When the reaction O-H* + SiMe3(NMe2) → O-SiMe3* + HNMe2 (SiMe3(NMe2) = (dimethylamino)trimethylsilane) on amorphous SiO2 with 4.1 OH per nm² (1.45 nm² cell) is calculated with HSE06-D3(BJ)//r²SCAN+rVV10 (remark: r2SCAN+rVV10 missed its lab check on barriers; one patch of a glass that a learned potential made; the saddle may be that of another motion; the slab has a lower form), the transition-state energy relative to the adsorbed state is 0.64 eV and the E_TS relative to the separated reactants is -0.54 eV. When the etch step (*Si)3Si• + CF3I(g) → (*Si)3SiI + CF3(g) (the dangling bond taking I from CF3I) on Si(111), with one H on each top Si atom (1.15 nm² cell) is calculated with HSE06-D3(BJ)//r²SCAN+rVV10 (remark: this method missed its lab check on barriers; a barrierless path may exist; semilocal DFT tends to lower or remove radicals' barriers), the ΔE‡ relative to the adsorbed reactants is 0.41 eV, the TS energy relative to isolated reactants is 0.01 eV, the reverse barrier from the adsorbed products is 0.99 eV and the maximum energy increase from any state to any later state along the reaction path, counting desorption is 0.41 eV.